With DD-PBE0 on HSE06 geometries, we obtain for the (N<sub>O</sub> + Si<sub>Ga</sub>) complex in InGaZnO<sub>4</sub> (IGZO) (P2/m, #10) (Ga and Zn ordered in rows, charge +1, spin 1/2, on the O site with 2 Ga and 2 Zn at a mean 2.03 Å, about C1 symmetry, nucleus: O with 1 Si at 1.69 Å and 3 In at 2.27 to 2.32 Å, 2.6 Å from the atom with the most spin) a ¹⁷O Fermi contact term of -9.86 MHz, a uniaxial hyperfine constant b of the oxygen-17 nucleus (A∥ = a + 2b) of -7.15 MHz, an electric quadrupole interaction constant eQV_zz/h of O-17 of -2.38 MHz and an atomic spin population (Voronoi partitioning) of 0.039 electrons.
With optB88-vdW//rev-vdW-DF2, we obtain for the reaction TiCl* + H* → Ti* + HCl* on Si-terminated C49-TiSi2(021) (axes a < c < b) (remark: the same calculation in rev-vdW-DF2 missed its lab check) a reaction barrier referenced to the separately adsorbed reactants of 2.57 eV.
With transition-state theory on rev-vdW-DF2//r2SCAN+rVV10, we obtain for the etch step (*O)3Si(OH) + HF(g) → (*O)3SiF + H2O(g) (HF replacing OH) on α-cristobalite SiO<sub>2</sub>(101) with 4.9 Q3 silanols per nm² (1.63 nm² cell) (remark: r2SCAN+rVV10 missed its lab check on barriers) a log10 of the rate per empty site in s⁻¹ for gas-phase reactant at 1 Torr crossing the barrier at 25 °C of -6.8, a log10 of the rate per empty site in s⁻¹ for gas-phase reactant at 1 Torr crossing the barrier at 250 °C of -2.9, a log10 of the rate per empty site in s⁻¹ for gas-phase reactant at 1 Torr crossing the barrier at 600 °C of -0.8, a log10 of the unimolecular rate constant in s⁻¹ at 25 °C, adsorbed state to transition state of -6.3, a log10 of the unimolecular rate constant in s⁻¹ at 250 °C, adsorbed state to transition state of 1.8 and a log10 of the unimolecular rate constant in s⁻¹ at 600 °C, adsorbed state to transition state of 6.1.
Calculations on the product complex of the gas-phase silylation Ta((CH3)3CN)(N(CH3)2)3 + SiH4 → Ta((CH3)3CN)(N(CH3)2)2(SiH3) + HN(CH3)2 (singlet) with PW6B95-D3(BJ)//ωB97X-D3(BJ) (remark: not checked against measurements) yield a relative enthalpy at 298 K (vs. separated reactants) of 13.2 kJ mol⁻¹.
Calculations on W in place of one Mo atom 2.5 Å below the Mo(111) surface with BEEF-vdW on rescaled rev-vdW-DF2 geometries (remark: the same calculation in rev-vdW-DF2 missed its lab check on pure metals) yield a W-for-Mo substitution energy vs. solid tungsten and molybdenum of 0.03 eV and an E<sub>segr</sub> from a like site at 5.2 Å depth to this site (negative if exothermic) of 0.01 eV.
Calculations on an added Bi atom in a-Al<sub>2</sub>O<sub>3</sub> (mean over cells' lowest sites) with DD-PBE0 on r2SCAN geometries (remark: not checked against measurements; a learned potential made the glass) yield a transition level ε(+/3+) measured from the VBM of 3.71 eV, a transition level ε(0/+) measured from the VBM of 4.96 eV and a transition level ε(-/0) measured from the VBM of 4.96 eV.
Calculations on the reaction aniline → NHPh* + H* (by N-H scission, with the H going to the surface's N) on clean TiN(100) (1.16 nm² cell) with RPBE//r2SCAN+rVV10 (remark: not checked against measurements) yield a ΔE<sub>rxn</sub> (separated reactants → adsorbed products) of 1.10 eV.
With DD-RSH-CAM, we obtain for the point defect Li<sub>Mg</sub> in normal spinel magnesium aluminate a minimum Li–O interatomic distance in charge state +1 of 1.82 Å, a displacement of Li from the lattice site in charge state +1 of 0.37 Å, a minimum Li–O interatomic distance in charge state 0 of 1.88 Å, a displacement of Li from the lattice site in charge state 0 of 0.34 Å, a minimum Li–O interatomic distance in charge state -1 of 1.97 Å and a displacement of Li from the lattice site in charge state -1 of 0.00 Å.
Calculations on a wurtzite-phase AlN(0001) capacitor with SrO-terminated SrRuO<sub>3</sub>(001) top and bottom electrodes shorted together (8 cation planes thick, cubic perovskite SrRuO3 strained to fit the film, abrupt single-domain model) with spin-polarized r2SCAN+rVV10 on geometries relaxed without spin (remark: the same calculation in r2SCAN+rVV10 missed its lab check; an electrode reconstructed; carriers spilled into the film in r2SCAN+rVV10, so barriers and fields reflect a pinned band edge, not the interface; includes any change in the interface's bonding) yield an n-type Schottky barrier for P away from the electrode relative to P toward it of 5.08 eV.
Calculations on the dissociation of [Cu(CH<sub>2</sub>N<sub>5</sub>)(H<sub>2</sub>O)<sub>5</sub>]⁺ into [Cu(CH<sub>2</sub>N<sub>5</sub>)(OH)(H<sub>2</sub>O)<sub>3</sub>], H<sub>2</sub>O and H⁺ in water (ligand, in any protonation state: 5-aminotetrazolate) with LC-ωPBE-D3(BJ)/SMD//B3LYP-D4 with no outer waters and a literature proton hydration energy (remark: the same calculation in ωB97M-V/SMD missed its lab check; the method's mean absolute error on like measurements is 4.1 log units) yield a −log₁₀ K<sub>a</sub> (T = 25 °C) of 6.5.
Calculations on an isolated pair of neutral Be and Xe atoms (lowest electronic state found, relative to the separate atoms) with scalar-relativistic CCSD(T) (remark: not checked against measurements) yield an interaction energy at a separation of 0.125 Å of 9845.9 eV, an interaction energy at a separation of 0.15 Å of 7197.3 eV, an interaction energy at a separation of 0.2 Å of 4244.2 eV, an interaction energy at a separation of 0.25 Å of 2672.3 eV, an interaction energy at a separation of 0.3 Å of 1770.4 eV and an interaction energy at a separation of 0.35 Å of 1232.9 eV.
Calculations on an In atom (bonded to 5 O; 3.44 Å from the defect) at interstitial H (charge -1; as H on metal; nearest metals In at 1.9 Å, In at 1.9 Å, Zn at 3.0 Å, Ga at 3.3 Å and In at 3.4 Å) in In-Ga-Zn oxide (amorphous, 2:2:1 metal atomic ratio) with r2SCAN meta-GGA (remark: not checked against measurements; a learned potential made the glass; usually not the lowest form at this charge; without the cell's charged background, about 0.2 eV higher per unit of positive charge; with the core hole its sign may differ) yield an initial-state In 1s binding energy relative to the average for indium in the defect-free film of -0.41 eV and an In 1s binding energy shift without final-state effects, relative to the same atom in the absence of the defect of -0.06 eV.
With binary-encounter-Bethe (BEB) theory on Hartree-Fock orbitals with an ωB97M-V threshold, we obtain for gaseous TaI4 (name: tantalum tetraiodide) (remark: not checked against measurements; its ionization threshold is unsure; Hartree-Fock's electronic state may differ from DFT's) a Maxwellian electron-impact ionization rate coefficient at T<sub>e</sub> = 2 eV of 1.3e-15 m³/s, a Maxwellian electron-impact ionization rate coefficient at T<sub>e</sub> = 3 eV of 9e-15 m³/s, a Maxwellian electron-impact ionization rate coefficient at T<sub>e</sub> = 5 eV of 5e-14 m³/s and a Maxwellian electron-impact ionization rate coefficient at T<sub>e</sub> = 10 eV of 2.2e-13 m³/s.
With ωB97M-V//r2SCAN+rVV10, we obtain for the reaction EtSH → SEt* + H* (by S-H scission, opening one of the surface's Si-N bonds; EtSH = ethanethiol) on non-crystalline Si<sub>3</sub>N<sub>4</sub> with 4.3 surface NH<sub>2</sub> and 4.3 surface NH per square nanometer (1.16 nm² cell) (remark: not checked against measurements; its edge-sharing tetrahedra may be unusually reactive; one patch of a glass that a learned potential made; the slab has a lower form) a ΔE<sub>rxn</sub> (separated reactants → adsorbed products) of -0.48 eV.
Calculations on the gas-phase reaction GeCl3(OAc) → GeCl3 + OAc with a collision-limit estimate on PBE0-D3(BJ) (remark: not checked against measurements) yield a log10 of the upper-bound first-order rate constant (s⁻¹) in the high-pressure limit at 200 °C of -17.8, a log10 of the upper-bound first-order rate constant (s⁻¹) in the high-pressure limit at 300 °C of -11.2 and a log10 of the upper-bound first-order rate constant (s⁻¹) in the high-pressure limit at 400 °C of -6.6.
Calculations on a slab model of the tetragonal ZrO<sub>2</sub> (110) surface (P42/nmc, free-standing, 6 cation layers) (indexed on a 3.6 × 3.6 × 5.2 Å cell, with 2 × (O replaced by 2 F) on each face per 26 Å² cell) with LDA on r2SCAN+rVV10 geometries (remark: not checked against measurements; it may have no barrier to the lower form; only metastable) yield a surface energy γ (mean of both faces, relative to the crystal and free HF and H2O at 0 K) of -1.38 J m⁻², a formation energy relative to bulk monoclinic P21/c and gas-phase HF and H<sub>2</sub>O at 0 K of -325.8 meV per cation, a surface reaction energy for HF on the bare film, per O swapped for 2 F with H<sub>2</sub>O eliminated (negative if downhill) of -2.918 eV and a magnitude of the vacuum-level step across the film of 0.11 eV.
Calculations on one impact of a neutral 15 eV He atom on adsorbate-free W(100) (incident along the normal, on a line that passes 0.90 Å from W at the top and 1.31 Å from W 1.5 Å below the top, slab at 0 K, depths below the host's highest atom, negative above it) with r2SCAN molecular dynamics (remark: one trajectory, not a mean) yield an E<sub>kin</sub> of the projectile at 13.7 fs of 9.74 eV, an E<sub>kin</sub> of the projectile at 16.7 fs of 9.00 eV, an E<sub>kin</sub> of the projectile at 22.5 fs of 11.74 eV, an E<sub>kin</sub> of the projectile at 28.3 fs of 12.15 eV, an E<sub>kin</sub> of the projectile at 36 fs of 13.92 eV and an E<sub>kin</sub> of the projectile at 41 fs of 14.06 eV.
Calculations on polar orthorhombic (Pca21) Hf0.5Zr0.5O2 with Gd on 6.25% of the cation sites, Ti on 3.12% of the cation sites and compensating vacancies on 1.56% of the O sites (stress-free, one quasi-random Zr15Hf14Gd2TiO63 cell, uniform polarization reversal with oxygen crossing the cation planes, through Pbcm) with r2SCAN+rVV10 yield a mean anion displacement relative to the cations of 0.715 Å and a mean effective charge of an anion over its switching displacement of -2.02 e.
With ωB97M-V//ωB97X-D3(BJ), we obtain for the gas-phase dissociative ionization e⁻ + SnMe3 → SnMe2 + CH3⁺ + 2 e⁻ (remark: not checked against measurements) a thermochemical threshold E<sub>th</sub>(0 K) of 11.40 eV.
Calculations on the reaction [I]* + Ru(EtCp)2 → EtCp* + [I]Ru(EtCp) (Ru(EtCp)2 = bis(ethylcyclopentadienyl)ruthenium) at a full inhibitor layer of iodoethane (bound by EtI → C2H4* + I* + ½ H2; 2.5 per nm²) on bare Ru(0001) (1.57 nm² cell) with rev-vdW-DF2//r2SCAN+rVV10 (remark: not checked against measurements; from a constrained structure, not a true saddle) yield an apparent activation energy relative to the separated reactants of 2.32 eV and an activation barrier from the adsorbed state of 3.12 eV.
Calculations on Al-substituting Cu at the [001] symmetric tilt Σ5 (310) grain boundary in CsCl-type RuAl (substituting for Al 2.0 Å from the boundary plane, one solute atom per 0.84 nm²) with r2SCAN meta-GGA (remark: not checked against measurements) yield a segregation energy relative to a substitutional site in bulk RuAl (negative = favorable segregation) of -0.62 eV.
Calculations on As on In's site in zinc-blende InP (F-43m) (charge +2) with r2SCAN meta-GGA yield an As displacement from the ideal lattice site of 0.00 Å.
Calculations on a water molecule taken up intact or as two OH groups by an amorphous oxide of indium, gallium and zinc in the atomic ratio 2:1:1 (mean over sites beside voids) with r2SCAN meta-GGA (remark: a learned potential made the glass; not checked against measurements, and a related check on crystals missed) yield a reaction energy for dissociation of the molecule into two hydroxyls of -0.52 eV.
Calculations on the bond-breaking attack of HF with H<sub>3</sub>O⁺ on the Si–Si bond of the Si model cluster Si(OH)<sub>3</sub>-SiH<sub>3</sub> in water (3 further explicit waters, etchant at 1 mol/L, its parts already together, associative path) with ωB97M-V/SMD//B3LYP-D4 (remark: this method missed its lab check) yield a gas-phase electronic energy term in the Gibbs free energy barrier ΔG‡ at 25 °C of 125.6 kJ mol⁻¹, a continuum solvation contribution to the Gibbs energy of activation at 25 °C of -104.0 kJ mol⁻¹, a zero-point component ΔE<sub>ZPE</sub> of the Gibbs activation energy at 25 °C of 18.4 kJ mol⁻¹, a thermal enthalpy part of the Gibbs energy barrier at 25 °C of -1.1 kJ mol⁻¹ and a contribution of the entropy of activation to ΔG‡ at 25 °C (−TΔS‡) of 55.3 kJ mol⁻¹.